SbPS (P4/nmm, tetragonal) (in the SbPSe lattice) was studied in HSE06+D3(BJ), where its computed VBM–CBM gap equals 0.0 eV.
Sr2Pd4As3 (I-4m2) (+1% biaxial strain in the (001) plane) was studied in vdW-DF3-opt1, where its computed VBM–CBM gap equals 0.0 eV.
Within r2SCAN+D3(BJ), Ti3S4Te2 (P-3m1) (-2.25% biaxial strain in the (0001) plane, other dimensions held) is found to have a computed VBM–CBM gap of 0.0 eV.
Within HSE06, NbW$_5$Mo (Fmm2, orthorhombic) ((001) in-plane biaxial strain of +0.75%) is found to have a computed VBM–CBM gap of 0.0 eV.